r²SCAN run on monoclinic germanium(IV) sulfide (GeS2) in C2/c, monoclinic finished: electronic permittivity = 4.88
r2SCANh run on orthorhombic LiSr2Al(CN2)4 in Pban, orthorhombic finished: electronic permittivity = 3.30, lowest optical vibration at Γ = 57 cm⁻¹, highest vibration at Γ, with the longitudinal shift = 2272 cm⁻¹
HSE06, on the structure from r2SCAN+U run on hexagonal yttrium orthoferrite in P63cm, hexagonal finished: electronic permittivity = 4.45
r²SCAN run on calcium metaborate-I finished: electronic permittivity = 2.73, lowest optical vibration at Γ = 73 cm⁻¹, highest vibration at Γ, with the longitudinal shift = 1612 cm⁻¹
HSE06, on the structure from r2SCAN+U run on triclinic Ca4CrV3O12 in P-1, triclinic finished: electronic permittivity = 6.03
HSE06 run on cubic BaAgTiTaO6 in F-43m, cubic finished: electronic permittivity = 5.36, lowest optical vibration at Γ = -138 cm⁻¹, highest vibration at Γ, with the longitudinal shift = 872 cm⁻¹
r²SCAN run on rhombohedral SrThP2 in R-3m, rhombohedral finished: electronic permittivity = 10.67
r²SCAN run on orthorhombic KNa2Pb3Mg3In3Se12 in Imma, orthorhombic finished: electronic permittivity = 11.82, lowest optical vibration = 29 cm⁻¹, highest vibration at Γ, with the longitudinal shift = 280 cm⁻¹, mean Born charge of In = 5.56 e, largest principal refractive index = 3.62